Computed values

At the r²SCAN with independent particles and HSE06's gap, at long wavelengths level, Cu₂SnSiS₄ (space group No. 152) (gap: HSE06, wavelength: 589, thickness: 500) shows a long-wavelength refractive index (IPA) of 2.72 and a Δn(ω→0) in the IPA of 0.079.

According to r²SCAN with independent particles and HSE06's gap, at long wavelengths, scandium niobate (space group No. 119) (gap: HSE06, wavelength: 193, thickness: 500) has a long-wavelength refractive index (IPA) of 2.11 and a Δn(ω→0) in the IPA of 0.006.